| formula | functional | remark | pK_a at 25 °C |
|---|---|---|---|
| the aqueous equilibrium [Si(OH)4] ⇌ [SiO(OH)3]⁻ + H⁺ | r2SCAN-D4/SMD//B3LYP-D4 with 12 explicit outer waters | the same calculation in ωB97M-V/SMD missed its lab check; the method's mean absolute error on like measurements is 2.6 log units | 6.7 |